Within LAK on r2SCAN geometries, an O atom (bonded to 1 In and 3 Zn; 3.63 Å from the defect) at an O vacancy holding one H (charge -1; as H on metal; the missing O was bonded to 2 In and 1 Zn; nearest metals Zn at 1.9 Å, In at 2.1 Å, In at 2.2 Å, Zn at 2.6 Å and Zn at 2.9 Å) in a-InZnO (In:Zn = 1:3) (remark: such values missed their lab check; a learned potential made the glass; it may ionize in a larger cell; metals trap two of the electrons, and in HSE06 such forms are almost never as stable as charge +1) is found to have a quadrupole coupling C_Q of ¹⁷O of 4.26 MHz.

An O atom (bonded to 1 Ga and 2 Zn; 3.14 Å from the defect) at an O vacancy (charge +2; the missing O was bonded to 1 Ga and 3 Zn; nearest metals Zn at 2.0 Å, Zn at 2.4 Å, Zn at 2.6 Å, Ga at 2.6 Å and Zn at 3.0 Å) in amorphous Ga-Zn oxide (Ga:Zn = 1:5) was studied in HSE06 on r2SCAN geometries (remark: such values missed their lab check; a learned potential made the glass), where its quadrupole coupling C_Q of ¹⁷O equals -2.75 MHz.